According to r2SCAN with semicore states, a Zn atom (bonded to 4 O at 1.97 to 2.10 Å) in low-density non-crystalline InGaZnO4 (mass density 5.53 g/cm³) (quenched structure 8, no defects) (remark: such values missed their lab check; a learned potential made the glass) has a ⁶⁷Zn quadrupole coupling constant (C_Q) of 20.7 MHz.